DFT results

CaFeSiO5 (C2/c) by r2SCAN meta-GGA => maximum altermagnetic splitting ΔE_max 0.33 eV, mean altermagnetic band splitting 0.071 eV, stabilization energy of the best altermagnetic state over the best non-altermagnetic state 3.8 meV per magnetic atom
CuOHF (P2_1/c, no. 14) by r2SCAN meta-GGA => maximum altermagnetic splitting ΔE_max 0.18 eV, mean altermagnetic band splitting 0.044 eV, stabilization energy of the best altermagnetic state over the best non-altermagnetic state 1.6 meV per magnetic atom